*CH₂C(O)O → *CHC(O)O + *H over Ir(100) by harmonic transition-state theory on optB88-vdW//rev-vdW-DF2 (remark: the same calculation in rev-vdW-DF2 missed its lab check on barriers) → log10(kf/s⁻¹) at 200 °C 8.6, log10(kf/s⁻¹) at 300 °C 9.5, log10(kf/s⁻¹) at 400 °C 10.1, common logarithm of the rate constant of the back reaction in s⁻¹ per site, at 300 °C and unit coverages 6.3
α-Al₂O₃ in R3̄c, Y(Al)-Mg(Al) associate, charge 0, spin 1/2, about C1 symmetry, nucleus: Mg with 6 O at 1.90 to 2.30 Å, part of the defect, 2.3 Å from the atom with the most spin by HSE06 → ²⁵Mg NQCC 8.77 MHz, η 0.77, net spin within the atom's Voronoi cell -0.002 electrons, spin-up minus spin-down s occupation in the atom's PAW sphere -0.001 electrons, p-projected spin magnetization within the atom's PAW sphere -0.001 electrons